Simulation summary

Within hybrid DFT (HSE06), the (11-20) surface of TlLiKSb (R3m) (thickness t = 4.7 Å) is found to have a valence band maximum below the vacuum level of 3.95 eV.
Within HSE12s, the (010) surface of SnAg₂RaS₄ (I222) (thickness t = 14.5 Å) is found to have a valence band maximum below the vacuum level of 6.14 eV.
The (100) surface of BeNaP (P4/nmm) (thickness t = 13.1 Å) was studied in PBEsol+D3(BJ), where its valence band maximum below the vacuum level equals 3.68 eV.
The (11-20) surface of AlGa₂BAs₄ (R3m) (thickness t = 9.6 Å) was studied in DFT (r2SCAN), where its valence band maximum below the vacuum level equals 5.21 eV.
The (010) surface of lithium azide (LiN₃) (C2/m) (thickness t = 9.9 Å) was studied in DFT (r2SCAN), where its valence band maximum below the vacuum level equals 6.08 eV.
Within hybrid DFT (HSE06), the (010) surface of GaCsCl₃ (P-1) (thickness t = 6.6 Å) is found to have a valence band maximum below the vacuum level of 6.50 eV.
Within DFT (PBEsol), a two-dimensional (2D) nanosheet of Li₂TeI₆ is found to have a valence band maximum below the vacuum level of 6.40 eV.
The (100) surface of Cd4HgS4Se (Imm2) (8.3 Å film) was studied in DFT (PBEsol), where its valence band maximum below the vacuum level equals 5.74 eV.
Within vdW-DF-C09, the (110) surface of BaScAgS2Se (Cmcm) (11.5 Å film) is found to have a valence band maximum below the vacuum level of 4.37 eV.
The (10-10) surface of MoBiF6 (R-3) (4.9 Å film) was studied in DFT (PBEsol), where its valence band maximum below the vacuum level equals 4.75 eV.
Within DFT (PBEsol), the (100) surface of ZnCu₂Sr₂O₂S₂ (I4/mmm) (thickness t = 7.9 Å) is found to have a valence band maximum below the vacuum level of 4.18 eV.
Within N12-SX, a two-dimensional (2D) nanosheet of Bi₂S₂Se (R-3m) (thickness 1 layer) is found to have a valence band maximum below the vacuum level of 6.77 eV.